Computed values

diffusion of the Cu vacancy along the coincidence interface of Al-terminated θ-CuAl2(001) with Ti(0001), matched at 3:15 surface cells, rotated by 15°, Ti strained by 0.1% and -3.6% / DFT-PBEsol (remark: the same calculation in r2SCAN missed its lab check; an idealized interface; metastable, as the host can rebuild around the defect; not relaxed in its magnetic state; the interface was relaxed in a higher electronic state) / segregation energy from the same defect in bulk CuAl2 (negative if bound) -0.19 eV
diffusion of the pair of substitutional Si and a vacancy on Al sites along the (211) twin boundary in θ-CuAl2 / RPBE (remark: not checked against measurements) / segregation energy from the same defect in bulk CuAl2 (negative if bound) -0.58 eV
diffusion of the interstitial O along the coincidence interface of Al-terminated θ-CuAl2(001) with TiN(001), matched at 1:4 surface cells, rotated by 0°, TiN strained by 0.3% and 0.3% / DFT-r2SCAN (remark: this method missed its lab check; an idealized interface) / segregation energy from the same defect in bulk CuAl2 (negative if bound) -0.26 eV
diffusion of the Al vacancy along the coincidence interface of Al-terminated θ-CuAl2(001) with N-terminated WC-type TaN(0001), matched at 3:15 surface cells, rotated by 15°, TaN strained by 0.1% and -3.7% / RPBE (remark: the same calculation in r2SCAN missed its lab check; an idealized interface) / segregation energy from the same defect in bulk CuAl2 (negative if bound) -1.11 eV